We ran rev-vdW-DF2 on the reaction NH3* + Br* → NH2* + HBr* on Si-terminated tetragonal MoSi2(112) and found that its N-H distance in the transition state (breaking bond) is 2.82 Å, its H-Br distance in the transition state (forming bond) is 1.44 Å, its magnitude of the transition state's imaginary frequency (rigid slab) is 239 cm-1, its net Bader charge on the adsorbate in the transition state is -0.76 e and its zero-point correction to the forward barrier is -0.19 eV. When the reaction NH* → H* + N* on Si-terminated TiSi(210) (axes b < c < a) is calculated with rev-vdW-DF2, the N-H distance in the transition state (breaking bond) is 1.50 Å, the magnitude of the transition state's imaginary frequency (rigid slab) is 1334 cm-1, the net Bader charge on the adsorbate in the transition state is -1.62 e and the zero-point correction to the forward barrier is -0.18 eV. When the reaction NH3* + O* → NH2* + OH* on Al/Co-terminated CoAl(110) is calculated with rev-vdW-DF2, the N-H distance in the transition state (breaking bond) is 1.58 Å, the H-O distance in the transition state (forming bond) is 1.07 Å, the magnitude of the transition state's imaginary frequency (rigid slab) is 482 cm-1, the net Bader charge on the adsorbate in the transition state is -1.42 e and the zero-point correction to the forward barrier is -0.14 eV. When Ta(CH3)2(NH3)Cl2* dissociation to Ta(CH3)2(NH2)Cl2* + H* over ε-TaN(10-11) with N termination is calculated with rev-vdW-DF2 (remark: further bonds break past the saddle), the N-H distance in the transition state (breaking bond) is 1.52 Å, the magnitude of the transition state's imaginary frequency (rigid slab) is 906 cm-1, the net Bader charge on the adsorbate in the transition state is -0.16 e and the zero-point correction to the forward barrier is -0.19 eV. When the step NH3* + Cl* → NH2* + HCl* on Mo(110) with a preadsorbed Cl coverage of 8.9 nm⁻² (surface cell area 1.12 nm²) is calculated with rev-vdW-DF2 (remark: the barrier may be too high, as the path starts above the reactants' lowest state; the layer rearranges into a higher form than its reference, and a lower one may exist), the N-H distance in the transition state (breaking bond) is 1.38 Å, the H-Cl distance in the transition state (forming bond) is 1.51 Å, the magnitude of the transition state's imaginary frequency (rigid slab) is 678 cm-1, the net Bader charge on the adsorbate in the transition state is -0.57 e and the zero-point correction to the forward barrier is -0.19 eV. We ran rev-vdW-DF2 on the reaction Mo(N(CH3)2)2(NH2)* → Mo(N(CH3)2)2(NH)* + H* on Mo/N-terminated β-Mo2N(001) and found that its N-H distance in the transition state (breaking bond) is 1.42 Å, its magnitude of the transition state's imaginary frequency (rigid slab) is 1273 cm-1, its net Bader charge on the adsorbate in the transition state is -0.73 e and its zero-point correction to the forward barrier is -0.21 eV. We ran rev-vdW-DF2 on the elementary step NH2* + * → NH* + H* on Al3Ta(110) with Al termination and found that its N-H distance in the transition state (breaking bond) is 1.47 Å, its magnitude of the transition state's imaginary frequency (rigid slab) is 1450 cm-1, its net Bader charge on the adsorbate in the transition state is -1.46 e and its zero-point correction to the forward barrier is -0.23 eV. We ran rev-vdW-DF2 on the elementary step *Ti(NH2)Cl → *Ti(HCl)(NH) on the N/Ti-terminated (100) surface of TiN and found that its N-H distance in the transition state (breaking bond) is 3.09 Å, its Cl-H distance in the transition state (forming bond) is 1.31 Å, its magnitude of the transition state's imaginary frequency (rigid slab) is 51 cm-1, its net Bader charge on the adsorbate in the transition state is 0.15 e and its zero-point correction to the forward barrier is -0.19 eV.